Computed values

PBE+U run on Li6Mn5SbO12 in C2/m finished: highest spin magnetic moment among all atomic sites = 4.590 μ_B
SCAN+rVV10 run on Ag2 Al1 Cu1 in No. 123 finished: volume = 14.8 Å^3/atom
PBEsol+DMFT run on Hf2 N4 Nb1 V1 in No. 8 finished: highest long-lived on-site d-electron moment in the paramagnetic (PM) phase = 0.446 μ_B, instantaneous d-shell moment (maximum over sites) = 1.772 μ_B, quasi-particle mass in units of the bare band mass = 1.496
PBEsol run on Bi1 O6 Y3 in No. 148 finished: single-crystal elastic constant C33 = 197.9 GPa, single-crystal elastic constant C44 = 53.84 GPa, νH = 0.328, vL (polycrystal) = 5.851 km s⁻¹, polycrystalline shear wave velocity = 2.963 km s⁻¹, Debye temperature from elastic constants = 398.4 K
r2SCAN+rVV10 run on As4 O7 S1 in No. 2, under an applied pressure of 1.5 GPa finished: theoretical band gap Eg = 3.08 eV
r2SCAN run on cubic BaNbO3, biaxially strained by -2% in the (110) plane finished: density of states N(E) averaged over approximately EF ± 0.2 eV = 0.244 states/eV per atom, energy difference ΔE with respect to the unstrained lattice = 11.90 meV per atom, ⟨σ∥⟩ (tension positive) = -7.014 GPa
GLLB-SC run on Bi1 Br5 Sr4 in No. 12 finished: conduction-band effective mass = 0.49 mₑ
PBEsol run on V4HgO10 in Amm2, on the lattice of V4ZnO10 finished: highest spin magnetic moment among all atomic sites = 0.483 μ_B